{"compound": "MgAg3Ga2", "space_group": "Cmmm", "method": "r²SCAN", "ρλ along the worst axis [×10⁻¹⁶ Ω m²]": 11.0}
{"compound": "Ca2Cu9Y", "space_group": "R-3m", "method": "r²SCAN", "ρλ along the worst axis [×10⁻¹⁶ Ω m²]": 15.9}
{"compound": "NiZn2Zr6", "space_group": "P-62m", "method": "r²SCAN", "ρλ along the worst axis [×10⁻¹⁶ Ω m²]": 28.2, "degree of spin polarization of the current [%]": 35}
{"compound": "Ca2MgZn2", "space_group": "C2/c", "method": "r²SCAN", "ρλ along the worst axis [×10⁻¹⁶ Ω m²]": 21.8}
{"compound": "Ba5ZnIn4", "space_group": "P4/mmm", "method": "r²SCAN", "ρλ along the worst axis [×10⁻¹⁶ Ω m²]": 34.0}
{"compound": "IrPd3Zr4", "space_group": "Pm", "method": "r²SCAN", "ρλ along the worst axis [×10⁻¹⁶ Ω m²]": 22.8}
{"compound": "La6NP2S3", "space_group": "C2/m", "method": "r2SCAN+rVV10", "ρλ along the worst axis [×10⁻¹⁶ Ω m²]": 29.1}
{"compound": "Pd2Pt4Cu3", "space_group": "P3m1", "method": "r²SCAN", "ρλ along the worst axis [×10⁻¹⁶ Ω m²]": 14.7}
{"compound": "ordered YMg0.8Zn0.2", "space_group": "P4/mmm", "method": "r²SCAN", "ρλ along the worst axis [×10⁻¹⁶ Ω m²]": 21.7, "degree of spin polarization of the current [%]": 13}
{"compound": "Ba8CuN2", "space_group": "C2/m", "method": "r2SCAN+rVV10", "ρλ along the worst axis [×10⁻¹⁶ Ω m²]": 94.8, "degree of spin polarization of the current [%]": 28}
{"compound": "CoFe2Ni5", "space_group": "Pbam", "method": "r²SCAN", "ρλ along the worst axis [×10⁻¹⁶ Ω m²]": 11.8, "degree of spin polarization of the current [%]": 79}
{"compound": "BaSrCa2Pd", "space_group": "P4/mmm", "method": "r²SCAN", "ρλ along the worst axis [×10⁻¹⁶ Ω m²]": 28.4, "degree of spin polarization of the current [%]": -24}
{"compound": "RuScZr4", "space_group": "C2/m", "method": "r²SCAN", "ρλ along the worst axis [×10⁻¹⁶ Ω m²]": 20.2}
{"compound": "Ba7In4Ge9", "space_group": "Fmm2", "method": "r²SCAN", "ρλ along the worst axis [×10⁻¹⁶ Ω m²]": 91.8}
{"compound": "Au5Li4", "space_group": "I4/mmm", "method": "r²SCAN", "ρλ along the worst axis [×10⁻¹⁶ Ω m²]": 21.8}
{"compound": "AuCSc3", "space_group": "Imma", "method": "r²SCAN", "ρλ along the worst axis [×10⁻¹⁶ Ω m²]": 32.9}